Simulation summary

At the DFT-PBEsol level, the As_C defect (site 6 of 6) in trigonal TiSiC2 (#156) (1/18 substitution) (remark: doubtful) shows a total spin moment ms of the cell of 0.999 μB.